According to PBEsol, Cs2LiIrC6N6 [Fm-3m] has a theoretical smallest direct gap of 5.599 eV.
At the r2SCAN level, Hf2ZrTiO8 [P-4m2] shows a theoretical smallest direct gap of 2.761 eV.
At the revPBE level, NaLiNb2O6 [R3] (-0.8% biaxial strain in the (11-20) plane) shows a theoretical smallest direct gap of 3.106 eV.
According to TASK, geikielite (magnesium titanate) [R-3, #148] (at 2.5 GPa) has a theoretical smallest direct gap of 4.532 eV. When MgTiO3 (R-3) at ambient pressure is measured, the band gap is 3.7 eV (298 K).